First-principles data

According to r²SCAN+rVV10, BaSr3Pd [Cmmm] has an unscreened plasma energy of the conduction electrons of 1.74 eV, a minimum unscreened ħω_p over polarizations of 1.56 eV, a first (lowest) plasmon energy of 5.26 eV, a LSPR quality factor −ε′/ε″ (λ = 633 nm) of 0.88, an absorptance averaged over the solar spectrum in the opaque limit of 40 % and a daylight transmission at 10 nm thickness of 54 %.
According to r2SCAN meta-GGA, Sc4MgRh2 [No. 166] has an unscreened plasma energy of the conduction electrons of 3.23 eV, a minimum unscreened ħω_p over polarizations of 2.86 eV, a first (lowest) plasmon energy of 12.40 eV, an absorptance averaged over the solar spectrum in the opaque limit of 50 %, a daylight transmission at 10 nm thickness of 38 % and a width of the hyperbolic region of 0.00 eV.
At the r2SCAN meta-GGA level, ScZnAlSn [No. 47] shows an unscreened plasma energy of the conduction electrons of 6.05 eV, a minimum unscreened ħω_p over polarizations of 5.90 eV, a first (lowest) plasmon energy of 14.55 eV, an absorptance averaged over the solar spectrum in the opaque limit of 37 %, a daylight transmission at 10 nm thickness of 13 % and a width of the hyperbolic region of 0.00 eV.
At the r²SCAN+rVV10 level, In6GaBi4 [No. 187] shows an unscreened plasma energy of the conduction electrons of 4.46 eV, a minimum unscreened ħω_p over polarizations of 3.76 eV, a first (lowest) plasmon energy of 11.73 eV, a LSPR quality factor −ε′/ε″ (λ = 633 nm) of 0.95, an absorptance averaged over the solar spectrum in the opaque limit of 21 % and a daylight transmission at 10 nm thickness of 14 %.
At the r2SCAN meta-GGA level, Hf4ZnGa3 [Pmm2] shows an unscreened plasma energy of the conduction electrons of 4.13 eV, a minimum unscreened ħω_p over polarizations of 3.01 eV, a first (lowest) plasmon energy of 15.39 eV, a LSPR quality factor −ε′/ε″ (λ = 633 nm) of 0.22, an absorptance averaged over the solar spectrum in the opaque limit of 47 % and a daylight transmission at 10 nm thickness of 41 %.
At the r2SCAN meta-GGA level, dihafnium nitride (Hf2N) [No. 164] shows an unscreened plasma energy of the conduction electrons of 4.20 eV, a minimum unscreened ħω_p over polarizations of 4.06 eV, a first (lowest) plasmon energy of 16.81 eV, an absorptance averaged over the solar spectrum in the opaque limit of 53 %, a daylight transmission at 10 nm thickness of 33 % and a width of the hyperbolic region of 0.00 eV.
According to r²SCAN+rVV10, SrLa3Se4 [No. 65] has an unscreened plasma energy of the conduction electrons of 4.11 eV, a minimum unscreened ħω_p over polarizations of 3.86 eV, a first (lowest) plasmon energy of 11.35 eV, an absorptance averaged over the solar spectrum in the opaque limit of 51 %, a daylight transmission at 10 nm thickness of 72 % and a width of the hyperbolic region of 0.00 eV.
According to r2SCAN meta-GGA, BaNi8P4 [No. 87] has an unscreened plasma energy of the conduction electrons of 2.92 eV, a minimum unscreened ħω_p over polarizations of 2.86 eV, a first (lowest) plasmon energy of 16.64 eV, a LSPR quality factor −ε′/ε″ (λ = 633 nm) of 0.33, an absorptance averaged over the solar spectrum in the opaque limit of 42 % and a daylight transmission at 10 nm thickness of 33 %.
At the r2SCAN meta-GGA level, Ba2AgZn3Ge4 [P-4m2] shows an unscreened plasma energy of the conduction electrons of 3.99 eV, a minimum unscreened ħω_p over polarizations of 3.05 eV, a first (lowest) plasmon energy of 11.94 eV, an absorptance averaged over the solar spectrum in the opaque limit of 43 %, a daylight transmission at 10 nm thickness of 28 % and a width of the hyperbolic region of 0.04 eV.
At the r2SCAN meta-GGA level, Ti2Fe2Rh2InAl [No. 115] shows an unscreened plasma energy of the conduction electrons of 2.81 eV, a minimum unscreened ħω_p over polarizations of 2.69 eV, a first (lowest) plasmon energy of 15.53 eV, an absorptance averaged over the solar spectrum in the opaque limit of 46 %, a daylight transmission at 10 nm thickness of 22 % and a width of the hyperbolic region of 0.00 eV.
According to r2SCAN meta-GGA, SrYAl4 [F-43m] has an unscreened plasma energy of the conduction electrons of 4.21 eV, a first (lowest) plasmon energy of 13.37 eV, an absorptance averaged over the solar spectrum in the opaque limit of 40 %, a daylight transmission at 10 nm thickness of 17 % and an interband ε2 averaged over 800–2500 nm of 37.
At the r2SCAN meta-GGA level, Sr2AuSi2 [No. 12] shows an unscreened plasma energy of the conduction electrons of 2.48 eV, a minimum unscreened ħω_p over polarizations of 1.52 eV, a first (lowest) plasmon energy of 12.50 eV, an absorptance averaged over the solar spectrum in the opaque limit of 57 %, a daylight transmission at 10 nm thickness of 33 % and a width of the hyperbolic region of 0.08 eV.
At the r2SCAN meta-GGA level, Sc2Ge5 [No. 59] shows an unscreened plasma energy of the conduction electrons of 5.02 eV, a minimum unscreened ħω_p over polarizations of 2.64 eV, a first (lowest) plasmon energy of 16.92 eV, a LSPR quality factor −ε′/ε″ (λ = 633 nm) of 0.35, an absorptance averaged over the solar spectrum in the opaque limit of 34 % and a daylight transmission at 10 nm thickness of 21 %.
According to r2SCAN meta-GGA, NiPdPtSn [No. 129] has an unscreened plasma energy of the conduction electrons of 4.98 eV, a minimum unscreened ħω_p over polarizations of 4.49 eV, a first (lowest) plasmon energy of 14.62 eV, a LSPR quality factor −ε′/ε″ (λ = 633 nm) of 0.29, an absorptance averaged over the solar spectrum in the opaque limit of 38 % and a daylight transmission at 10 nm thickness of 28 %.
At the r2SCAN meta-GGA level, Ca3Au4Ga7 [No. 12] shows an unscreened plasma energy of the conduction electrons of 4.23 eV, a minimum unscreened ħω_p over polarizations of 3.38 eV, a first (lowest) plasmon energy of 12.88 eV, a LSPR quality factor −ε′/ε″ (λ = 633 nm) of 0.70, an absorptance averaged over the solar spectrum in the opaque limit of 29 % and a daylight transmission at 10 nm thickness of 21 %.
At the r2SCAN meta-GGA level, La2YAg3 [P4/mmm] shows an unscreened plasma energy of the conduction electrons of 4.56 eV, a minimum unscreened ħω_p over polarizations of 3.85 eV, a first (lowest) plasmon energy of 11.02 eV, a LSPR quality factor −ε′/ε″ (λ = 633 nm) of 0.47, an absorptance averaged over the solar spectrum in the opaque limit of 40 % and a daylight transmission at 10 nm thickness of 40 %.